First-principles data

formula & space group & case & theory & remark & result \\
\hline
NiSi(010) (clean surface, Pnma indexing, b = shortest axis) & - & surface Si atom (bonded to 4 Ni and Si, and to F of the adsorbate; 0.1 Å above the adsorbate-free surface's top heavy atom) beside reacted CH2F2 (split into CH2F (on Si) and F (on Si)), coverage 0.89 per nm² & RPBE ΔSCF on r2SCAN+rVV10 geometries & its lab check passed, but had no case like this; the thin slab distorts; the surface is metastable, as it has a lower form; other products may be lower & core-level Si 2p3/2 binding energy (from the Fermi level, calibrated to one measured line) 100.10 eV; core-level Si 2p3/2 binding-energy shift (relative to the substrate's own line) 0.42 eV \\
Co at a (10$\bar{1}$2)[1$\bar{2}$10] STGB in hcp Ru & - & substituting for Ru, 1.46 solute atoms per nm² & LDA & the functionals differ on the solute's moment & magnetic moment of the Co solute 0.00 μB \\
amorphous oxide with a metal composition of In:Ga:Zn = 3:1:2 & - & Zn atom (bonded to 5 O; 3.67 Å from the defect) at an O vacancy holding one H (charge +1; as H on metal; the missing O was bonded to 2 In and 1 Ga; nearest metals In at 2.0 Å, In at 2.4 Å, Ga at 2.4 Å, Ga at 3.2 Å and Zn at 3.5 Å) & HSE06 on r2SCAN geometries & such values missed their lab check; a learned potential made the glass & quadrupole coupling C_Q of ⁶⁷Zn 29.1 MHz \\
O vacancy holding one H in amorphous In-Zn oxide (In:Zn = 1:3) & - & - & DD-PBE0 & a learned potential made the glass; not checked against measurements; some of its traps are shallow in r2SCAN, and may ionise in a larger cell & standard deviation over sites of the transition level (+1/-1) 0.26 eV; standard deviation over sites of the transition level (+1/-1, after any downhill hop at each charge) 0.27 eV \\
amorphous oxide with a metal composition of In:Ga:Zn = 5:1:3 & - & O atom (bonded to 2 In and 2 Zn; 3.87 Å from the defect) at interstitial H (charge -1; as H on metal; nearest metals In at 1.9 Å, In at 1.9 Å, In at 2.5 Å, In at 2.8 Å and Zn at 3.3 Å) & LAK on r2SCAN geometries & such values missed their lab check; a learned potential made the glass; usually not the lowest form at this charge & quadrupole coupling C_Q of ¹⁷O 1.94 MHz \\
fluorine incorporated in place of oxygen in an amorphous In-Ga-O network (In-to-Ga ratio of 1 to 5) & - & charge +1, as a fluoride ion, with F bonded to Ga at 1.89 Å, Ga at 2.04 Å, Ga at 2.17 Å & r²SCAN & a learned potential made the glass & highest harmonic wavenumber of the defect's atoms, with the host held 503 cm-1; Bader charge of that F -0.79 e \\
interstitial molecular O$_{2}$ in amorphous indium gallium oxide (In:Ga = 1:2) & - & at a site beside a void where it rests at charge 0 as a triplet O2 molecule, with O bonded to no metal, and O bonded to no metal & DD-PBE0 & a learned potential made the glass; not checked against measurements, and a related check on crystals missed; one site in one model; includes a lasting rearrangement of the glass & transition level below conduction band (0/-2) 0.86 eV; transition level below conduction band (-1/-2) 0.77 eV \\
wet chemical oxidation of the In-Sb bond in InSb (cluster model In(OH)$_{2}$(H$_{2}$O)-SbH$_{2}$) by aqueous H$_{2}$O$_{2}$ & - & 3 further explicit waters, etchant at 1 mol/L, multistep oxidation & ωB97M-V/SMD//B3LYP-D4 & this method missed its lab check; probably too high, as this functional overestimates saddles with a long O-O bond; includes the metal's uptake of water; the metal may hold too few waters & electronic energy of the second transition state relative to the separated reactants (Sb-O forms, In-Sb breaks, O-O breaks and H transfer) 44.1 kJ/mol \\
SiO2 on Si3N4 (model 2) & - & mean line of the regular N atoms inside the amorphous Si3N4 in a stack & r2SCAN ΔSCF on HSE06 geometries & one small model of the interface & core-level N 1s binding energy (from the valence band maximum of amorphous Si3N4, calibrated to one measured line) 396.57 eV \\
SiCl$_{2}$F* → SiCl$_{2}$* + F* on the Si-terminated Mo$_{5}$Si$_{3}$(110) surface & - & - & rev-vdW-DF2 & - & F-Si distance in the transition state (breaking bond) 2.00 Å; magnitude of the transition state's imaginary frequency (rigid slab) 81 cm-1; net Bader charge on the adsorbate in the transition state -0.68 e; zero-point correction to the forward barrier -0.03 eV \\
gas-phase reaction Hf(CF3)Cl3 → Hf(CF3)Cl2 + Cl & - & - & a collision-limit estimate on r2SCAN-D4//PBE0-D3(BJ) & not checked against measurements; a species has a lower, rearranged form & log10 of an upper bound on the high-pressure rate constant in s⁻¹ (200 °C) -39.6; log10 of an upper bound on the high-pressure rate constant in s⁻¹ (300 °C) -29.5; log10 of an upper bound on the high-pressure rate constant in s⁻¹ (400 °C) -22.4 \\
L12 ScGa3 & Pm-3m & r2SCAN structure & r2SCAN + Boltzmann transport with a constant relaxation time & this method missed its lab check on Hall coefficients for a constant mean free path & ordinary weak-field Hall coefficient at 295 K (negative if electron-like) -2.93 ×10⁻¹⁰ m³/C \\
second transition state in the aqueous cleavage of the Si-Si bond of Si(OH)3-SiH3 (a cluster model of silicon) by F⁻ with NH4⁺ & - & 3 further explicit waters, etchant at 1 mol/L, its parts already together, associative path; at this point: Si-Si breaks & B3LYP-D4/C-PCM & - & Si-Si distance (bond to the leaving group) 3.138 Å; magnitude of the imaginary frequency 131 cm-1 \\
Ir(PF$_{3}$)$_{4}$(ads) → Ir(PF$_{3}$)$_{3}$(ads) + PF$_{3}$(ads) on mixed-terminated (Al/Ir) IrAl(110) & - & - & optB88-vdW//rev-vdW-DF2 & this method puts whole depositions too far uphill & reaction energy (each species adsorbed separately) -2.23 eV \\
NaAuIn$_{2}$ & Cmcm, no. 63 & r2SCAN structure, axes a < c < b & HSE06 & - & mean Fermi velocity 9.54 ×10⁵ m/s \\
clean m-ZrO$_{2}$($\bar{1}$11) & - & ligand transfer O* + Hacnac → O-H* + acnac* (acnac = 4-iminopent-2-en-2-olate), which hands acnac to a top Zr atom (originally bonded to 6 O), 1.33 nm² cell & r2SCAN+rVV10 & - & Bader charge of the reacting Zr atom at the transition state 2.71 e; Bader charge of the reacting H atom at the transition state 0.59 e; Bader charge of the reacting N atom at the transition state -1.31 e \\
Cu(111) (clean surface) & - & surface Cu atom (bonded to 9 Cu, and to I of the adsorbate; level with the adsorbate-free surface's top heavy atom; one of 2 alike) beside intact adsorbed CH3I, coverage 1.14 per nm² & r2SCAN+rVV10 & - & shortest bond length Cu-Cu 2.50 Å; longest bond length Cu-Cu 2.57 Å; bond length Cu-I (to the adsorbate) 2.79 Å \\
gas-phase ion-pair dissociation e⁻ + OsOF → OsO⁺ + F⁻ + e⁻ & - & - & CCSD(T)//ωB97X-D3(BJ) & not checked against measurements; some of this molecule's thresholds have a large triples correction; a ground state's spin is unsure & thermochemical threshold energy at 0 K 10.89 eV \\
isolated neutral Cs–Bi atom pair & - & lowest electronic state found, spin-unrestricted & scalar-relativistic r2SCAN & - & net number of unpaired spins (2.8 Å apart) 2; net number of unpaired spins (3 Å apart) 2 \\
F replacing O in the TiN(001) / a-Ta$_{2}$O$_{5}$ / TiN(001) stack with 5.2 O atoms per nm² in excess & - & 2.0 Å from the electrode's outer plane at interface 1, at a site bonded to 1 Ta + 1 Ti, 8.6×10¹³ per cm² & LAK & one site in one model; only its sign was checked against measurements & shift of the electron barrier (positive if the effective work function rises) -0.07 eV \\
amorphous oxide with a metal composition of In:Ga:Zn = 1:3:2 & - & Ga atom (with a share of the trapped electrons; neighbours O at 1.83, 1.88 and 1.89 Å; nearest metal In at 2.57 Å; 2.67 Å from the defect) at an O vacancy holding one H (charge -1; as H on metal; the missing O was bonded to 2 Ga and 1 Zn; nearest metals Zn at 1.9 Å, Ga at 2.0 Å, Ga at 2.7 Å, Ga at 3.2 Å and In at 3.4 Å) & HSE06 on r2SCAN geometries & such values missed their lab check; a learned potential made the glass; metals trap two of the electrons, and in HSE06 such forms are almost never as stable as charge +1 & quadrupole coupling C_Q of ⁷¹Ga -15.9 MHz; field-gradient asymmetry η 0.52 \\
F⁺ fragment ion production via e⁻ + RuF(CO)$_{3}$ → Ru(CO)$_{3}$ + F⁺ + 2e⁻ in the gas phase & - & - & B2GP-PLYP-D3(BJ)//ωB97X-D3(BJ) & not checked against measurements & thermochemical threshold energy at 0 K 21.30 eV \\
2×1-reconstructed Si$_{0.5}$Ge$_{0.5}$(100) surface, one H on each dimer atom, after it has adsorbed 3.3 HCl per nm² & - & removal of one surface atom as SiCl3(g), 1.23 nm² cell & RPBE//r2SCAN+rVV10 & not checked against measurements; a rebuilt layer, which a real surface needn't reach; an upper bound; one random arrangement of the alloy & removal energy (at the easiest site found, with any ligands taken from the surface) 2.03 eV \\
F atom elimination from BFBr upon gas-phase electron capture to leave the BBr⁻ anion & - & - & r2SCAN-D4//ωB97X-D3(BJ) & not checked against measurements & thermochemical threshold energy at 0 K 5.41 eV \\